Simulation summary

gaseous AlMe(NHtBu), name: (tert-butylamido)(methyl)aluminium by ωB97M-V//ωB97X-D3(BJ) => Al(3s) character of the attached electron's orbital at the anion's equilibrium geometry 38 %, Al(3p) character of the attached electron's orbital at the anion's equilibrium geometry 33 %, C(2p) character of the attached electron's orbital at the anion's equilibrium geometry 9 %, H(1s) character of the attached electron's orbital at the anion's equilibrium geometry 5 %, weight of the relaxed anion's excess-electron orbital outside the span of the occupied free-atom shells 9 %, RMS orbital radius of the additional electron in the relaxed negative ion 2.2 Å